Computed values

formula, space group, method, result
Ni₁₆CoSi₇O₃₂, #8, r2SCAN+U, cell volume per atom 10.1 A^3/atom
CuCdGaS₃, #8, HSE06, theoretical VBM–CBM gap 1.42 eV